First-principles data

A full inhibitor layer of aniline (bound by aniline → C6H6N* + H*, opening a bond of the surface) on Si(100)-(2×1), with one OH and one H on each dimer, and every OH on the same side of the row (1.18 nm² cell, 2.5 molecules per nm²) was studied in r²SCAN+rVV10 (remark: this layer may not form), where its highest occupied Kohn-Sham eigenvalue of the slab, measured from the vacuum level equals -4.72 eV and its conduction band minimum of the slab relative to vacuum equals -3.12 eV. The etch step (*O)SiF3 + CH3F(g) → *OCH3 + SiF4(g) (CH3F breaking the last Si-O back bond; once the site has reacted with 2 HF) on (101)-oriented α-cristobalite SiO2 with 4.9 single surface silanol groups per square nanometer (periodic slab with a lateral area of 1.63 nm²) was studied in r²SCAN+rVV10, where its highest occupied level of the slab relative to the vacuum level before reaction equals -8.26 eV, its LUMO level of the slab before the etch step (E_vac = 0) equals -1.62 eV, its vacuum-aligned highest occupied level of the product slab, free of gaseous products equals -7.75 eV and its E_LUMO − E_vac of the slab (after the step, any gaseous product desorbed) equals -1.26 eV. Within r²SCAN+rVV10, the etch step (*N)2SiF2 + HF(g) + HF(g) → (*N)SiF3 + *NH + HF(g) (HF breaking the Si-N back bond, with a second HF as the proton's relay; once the site has reacted with 1 HF) on a-Si3N4 surface model with 4.3 NH2 sites and 4.3 NH sites per nm² (fourfold-coordinated Si, initially 1.59/1.61 Å from its F neighbors and 1.73/1.75 Å from its N neighbors, 1.73 Å bond dissociates, 1.16 nm² simulation cell) (remark: its edge-sharing tetrahedra may be unusually reactive; one patch of a glass that a learned potential made; one site of one small amorphous model; the surface is metastable, as it has a lower form) is found to have a vacuum-aligned highest occupied level of the product slab, free of gaseous products of -4.93 eV, an E_LUMO − E_vac of the slab (after the step, any gaseous product desorbed) of -0.89 eV and a shift in the out-of-plane dipole per cell relative to the pre-step surface (positive toward vacuum, after reaction and loss of any volatile product) of -0.01 e Å. The etch step (*GeH)(*Si)2SiF + HF(g) + H2O(g) → (*GeH)(*Si)SiF2 + *SiH + H2O(g) (HF breaking the Si-Si back bond, with H2O as the proton's relay) on Si0.5Ge0.5(100)-(2×1), with one H on each dimer atom (at the Si that starts bonded to F at 1.62, Si at 2.35, Si at 2.36 and Ge at 2.46 Å, whose 2.36 Å bond breaks, 1.22 nm² cell) was studied in r²SCAN+rVV10 (remark: its k-points omit Γ, so the gap may be too wide; one random arrangement of the alloy), where its highest occupied level of the slab relative to the vacuum level before reaction equals -5.23 eV, its LUMO level of the slab before the etch step (E_vac = 0) equals -3.62 eV and its vacuum-aligned highest occupied level of the product slab, free of gaseous products equals -5.37 eV.